Calculated properties

Calculations on the (311) surface plane of double perovskite Sr2CoNbO6 [Fm-3m] (NM calculation) with r2SCAN+U (remark: may be polar) yield a surface energy per unit area of 2.13 J/m2.

With PBEsol, we obtain for a dilute Ca solute in Hf3Zr2N4 [C2/m] an enthalpy of dissolution per Ca atom of 0.86 eV, a dissolution energy of calcium at saturation of 0.86 eV and a relaxation volume of the Ca solute of 3.9 Å3.